Calculated properties

Q: What does r2SCAN give for TbNi2Sn [Fm-3m]?
A: The volume per atom is 16.7 A^3/atom.

Q: What does r2SCAN give for Li₂CaSiTe₄ [I-42m]?
A: The volume per atom is 29.1 A^3/atom.

Q: What does r2SCAN give for Li₃Sb(BO₃)₂ [P2₁/c]?
A: The volume per atom is 10.4 A^3/atom.

Q: What does r2SCAN give for PtAs [P63/mmc]?
A: The volume per atom is 17.8 A^3/atom.

Q: What does PBEsol give for Pd₃Al [Cmcm]?
A: The volume per atom is 14.7 A^3/atom.

Q: What does r2SCAN give for Zr₃As [I-4]?
A: The volume per atom is 20.9 A^3/atom.

Task: estimate the HSE06 result for PbPtS [R3].
Answer: volume per atom 20.2 A^3/atom

Task: estimate the r²SCAN+rVV10 result for K₆YBi₃ [Imm2].
Answer: volume per atom 40.3 A^3/atom